DFT results

compound  symmetry  system  method  remark  result
gas-phase reaction VFCl3 → VCl3 + F  -  -  a collision-limit estimate on PBE0-D3(BJ)  not checked against measurements  log10 of an upper bound on the high-pressure rate constant in s⁻¹ (200 °C) -30.3; log10 of an upper bound on the high-pressure rate constant in s⁻¹ (300 °C) -22.1; log10 of an upper bound on the high-pressure rate constant in s⁻¹ (400 °C) -16.3
bixbyite In2O3  Ia-3  Cu on In's site, charge -1, spin 1/2, on the In site with 6 O at a mean 2.19 Å, about C2 symmetry, nucleus: O with 3 In at 2.13 to 2.18 Å and 1 Cu at 2.17 Å, 2.17 Å from the atom with the most spin, mean of 2 alike  PBEsol on HSE06 geometries  -  isotropic ¹⁷O hyperfine coupling a -26.3 MHz; axial ¹⁷O hyperfine coupling b (A∥ = a + 2b) -13.7 MHz; quadrupole coupling eQVzz/h of ¹⁷O 0.57 MHz; net spin on the atom (in its Voronoi cell) 0.086 electrons
Rh(111) with adsorbed NH3 and no other surface species or termination layer  -  1.01 intact molecules per nm²  rev-vdW-DF2  the same calculation in r2SCAN+rVV10 missed its lab check  adsorption energy (negative if bound) -1.15 eV
the gas-phase reaction SiFCl3 → SiFCl2 + Cl  -  -  r²SCAN-D4//PBE0-D3(BJ)  -  bond dissociation enthalpy at 298 K 455.9 kJ/mol
clean (0001) surface of ruthenium  -  reaction [C4H9S]* + Hf(NMe2)4 → NMe2* + [C4H9S]Hf(NMe2)3 (Hf(NMe2)4 = tetrakis(dimethylamido)hafnium) at a full inhibitor layer of butanethiol (bound by BuSH → C4H9S* + ½ H2; 5.7 per nm²), less one molecule per cell,, cell footprint 1.57 nm², gas pressure set to 10 Pa  transition-state theory on r²SCAN+rVV10  not checked against measurements; from a constrained structure, not a true saddle; with estimated vibrations  log10 of the prefactor of the reaction from the adsorbed state in s⁻¹ (250 °C) 8.6; log10 of the rate constant of the reaction from the adsorbed state in s⁻¹ (250 °C) -31.8
amorphous Si3N4 with 4.3 NH2 and 4.3 NH per nm²  -  reaction NH2* + Hthd → thd* + NH3 (Hthd = 2,2,6,6-tetramethyl-3,5-heptanedione (enol)), 2.33 nm² cell  HSE06-D3(BJ)//r²SCAN+rVV10  not checked against measurements; its edge-sharing tetrahedra may be unusually reactive; one patch of a glass that a learned potential made; the slab has a lower form  reaction energy (from the separated reactants to the separated products) -0.54 eV
third transition state in the aqueous cleavage of the Si-O bond of Si(OH)2F-OSi(OH)3 (a cluster model of SiO2) by HF with H3PO4  -  3 further explicit waters, etchant at 1 mol/L, its parts already together, associative path; at this point: Si-O breaks  B3LYP-D4/C-PCM  -  Si-O distance (bond to the leaving group) 2.222 Å; magnitude of the imaginary frequency 119 cm-1
zinc blende ZnO with Cd on 50% of the cation sites  -  stress-free, one quasi-random Zn24Cd24O48 cell  r²SCAN+rVV10  not checked against measurements  energy relative to the wurtzite phase 19.6 meV per formula unit
MoOI4(a) → MoI4(a) + O(a) on the Si-terminated (112) face of the tetragonal polymorph of MoSi2  -  -  r²SCAN+rVV10//rev-vdW-DF2  the same calculation in rev-vdW-DF2 missed its lab check; the surface itself rearranges; an earlier saddle may be higher  activation barrier from the adsorbed reactant 0.33 eV
gas-phase dissociative ionization e⁻ + PGMEA → CH3OCH2CH(CH3)OCO⁺ (as loosely held pieces) + CH3 + 2 e⁻  -  parent molecule: 1-methoxy-2-propyl acetate  r²SCAN-D4//ωB97X-D3(BJ)  -  thermochemical threshold energy at 0 K 9.65 eV
polar orthorhombic ZrO2 (S.G. 29, Pca21), 4.69% O site vacancies, uncompensated  -  fully relaxed Zr32O61 supercell  r2SCAN  not checked against measurements  lattice constant a 5.281 Å; lattice constant b 5.076 Å; lattice constant c 5.070 Å
CH3CH2CH2(ads) → CH3CHCH2(ads) + H(ads) on Al-terminated RuAl(100)  -  -  optB88-vdW//rev-vdW-DF2  not checked against measurements  reaction energy (each species adsorbed separately) 0.37 eV
hydroxylated (-111) surface of monoclinic ZrO2, with 4.5 bridging OH groups per nm²  -  MoO2Cl2 adsorbed on a full inhibitor layer of trimethoxy(propyl)silane (bound by Si(nPr)(OMe)3 + H* → SiC5H13O2* + CH4O; 2.3 per nm²), less one molecule per cell,, supercell area of 1.33 nm²  rev-vdW-DF2//r²SCAN+rVV10  not checked against measurements  molecular adsorption energy (negative if bound) -2.08 eV
surface Si vacancy on Si-terminated TiSi2(010) (C49 structure)  -  unreconstructed, termination with the lowest surface energy  PBEsol + transition-state theory with r²SCAN vibrations  the same calculation in r2SCAN missed its lab check on pure metals' adatoms; this ideal face wouldn't be stable in equilibrium  log10 of the defect's own diffusion coefficient in cm²/s at 300 °C (along [100]) -5.8; log10 of the surface mass-transport diffusivity δD in cm³/s at 100 °C (along [100], stoichiometric crystal) -27.2; log10 of the surface mass-transport diffusivity δD in cm³/s at 300 °C (along [100], stoichiometric crystal) -21.9; log10 of the surface mass-transport diffusivity δD in cm³/s at 400 °C (along [100], stoichiometric crystal) -20.4
a free-standing (001) film of 6 cation layers cut from monoclinic (P21/c) HfO2  -  2×1 cell, bare  r²SCAN+rVV10  this method missed its lab check  change from the bulk in the spacing between cation layers 1 and 2 (counted from the surface, mean of both faces) 1.6 %; change from the bulk in the spacing between cation layers 2 and 3 (counted from the surface, mean of both faces) 1.3 %; change from the bulk in the spacing between cation layers 3 and 4 (counted from the surface, mean of both faces) 1.1 %
Hf0.5Zr0.5O2:(Sc,F) in the polar Pca2₁ phase, 6.25% cation-site Sc and 3.12% anion-site F  -  σ = 0, Hf15Zr15Sc2O62F2 SQS (one configuration), homogeneous P reversal through P4_2/nmc  HSE06 on r²SCAN+rVV10 geometries  not checked against measurements  switching barrier 62.7 meV per formula unit
methylated amorphous SiO2 (a model of SiOCH), with 2.8 Si-CH3 and 1.4 OH per nm²  -  reaction OH* + FC6H4NH2 → C6H5FN* + H2O, 1.45 nm² cell  ωB97M-V//r²SCAN+rVV10  not checked against measurements; one patch of a glass that a learned potential made; the slab may have a lower form  reaction energy (from the separated reactants to the adsorbed products) -0.30 eV; reaction energy (from the separated reactants to the separated products) 0.09 eV; desorption energy of the gaseous product 0.40 eV
Cu(cyclo[CCH2CH2CHCHCH2CH2CH])(hfac) adsorbed on Al-terminated θ-CuAl2(001)  -  hfac: hexafluoroacetylacetonate  rev-vdW-DF2  the surface itself rearranges  net Bader charge on the adsorbate -3.37 e; work function change on adsorption (one adsorbate per 1.83 nm²) -0.20 eV; highest harmonic wavenumber of the adsorbate 3103 cm-1
the reaction Mo(N(CH3)2)2(NH)* + H* → Mo(N(CH3)2)(NH)* + HN(CH3)2* on Mo/N-terminated β-Mo2N(001)  -  -  rev-vdW-DF2  the saddle is only one stage's, and another may be higher; DFT didn't follow the whole path  Mo-N distance in the transition state (breaking bond) 2.81 Å; N-H distance in the transition state (forming bond) 1.05 Å; magnitude of the transition state's imaginary frequency (rigid slab) 139 cm-1; net Bader charge on the adsorbate in the transition state -0.48 e; zero-point correction to the forward barrier 0.13 eV
clean (111) surface of copper  -  reaction HfCl4 → HfCl3* + Cl* at a full inhibitor layer of 3-hexyne (bound by hexyne → C6H9* + ½ H2; 2.7 per nm²), cell footprint 1.48 nm², gas pressure set to 10 Pa  transition-state theory on rev-vdW-DF2//r²SCAN+rVV10  not checked against measurements; the inhibitors move aside, over an unknown barrier; the product can fall back, so it assumes a further step that takes 1 s; with estimated vibrations  log10 of the net rate per site in s⁻¹, ignoring competing reactions (150 °C) -8.9; log10 of the net rate per site in s⁻¹, ignoring competing reactions (250 °C) -9.6; log10 of the net rate per site in s⁻¹, ignoring competing reactions (350 °C) -9.9
gas-phase dissociation Co(allyl)(CO) → Co(allyl) + CO  -  -  PBE0-D3(BJ)//ωB97X-D3(BJ)  not checked against measurements  bond dissociation energy at 0 K 2.03 eV
NbPt3  Pmmn  r2SCAN structure, axes a < c < b  r²SCAN with spin–orbit coupling + Boltzmann transport with a constant mean free path  not checked against measurements  transverse orbital magnetoresistance Δρ/ρ (averaged over three axes, with field times mean free path at 100 T nm) 1.5 %; transverse orbital magnetoresistance Δρ/ρ (averaged over three axes, with field times mean free path at 1000 T nm) 43 %; longitudinal orbital magnetoresistance Δρ/ρ (averaged over three axes, with field times mean free path at 100 T nm) 0.40 %; longitudinal orbital magnetoresistance Δρ/ρ (averaged over three axes, with field times mean free path at 1000 T nm) 9.4 %
hydroxylated ZnO (wurtzite) (0001), 5.6 bridging OH/nm^2  -  reaction O-H* + MoO2Cl2 → O-MoO2Cl* + HCl (first ligand exchange), surface supercell of 1.08 nm²  transition-state theory on r²SCAN+rVV10  this method missed its lab check on barriers; a higher saddle may lie on the way; a more strongly bound state lies off this path; other bonds change too; the polar slab has an unscreened field; the products lie above the transition state  log10 of the rate constant of crossing the barrier in s⁻¹ (from the adsorbed state, 100 °C) -3.4; log10 of the rate constant of crossing the barrier in s⁻¹ (from the adsorbed state, 200 °C) 0.2; log10 of the rate constant of crossing the barrier in s⁻¹ (from the adsorbed state, 300 °C) 2.6; log10 of the rate constant of crossing the barrier in s⁻¹ (from the adsorbed state, 400 °C) 4.2
gas-phase dissociation Ru(EtCp)Me⁺ → RuMe⁺ + EtCp  -  -  ωB97M-V//ωB97X-D3(BJ)  not checked against measurements; a ground state's spin is unsure  dissociation energy at 0 K 4.65 eV